compound & case & functional & remark & activation energy (E$_a$) relative to the adsorbed reactant state [eV] \\
\hline
the reaction MoO2Cl2* → MoOCl2* + O* on Mo(110) precovered with 5.3 H per nm² & 1.12 nm² cell & r2SCAN+rVV10//rev-vdW-DF2 & the same calculation in rev-vdW-DF2 missed its lab check on clean surfaces' barriers; it may split as it lands & 0.31 \\
the reaction Al(CH3)Cl* → Al(CH3)* + Cl* on Rh(211) & - & r2SCAN+rVV10//rev-vdW-DF2 & the same calculation in rev-vdW-DF2 missed its lab check; the slab's lower magnetic state isn't used & 0.17 \\
the reaction CH3C(C)CHC(C)CH2* → CH3C(C)CH* + CH2CC* on Ru(10-15) & - & r2SCAN+rVV10//rev-vdW-DF2 & the same calculation in rev-vdW-DF2 missed its lab check & 1.31 \\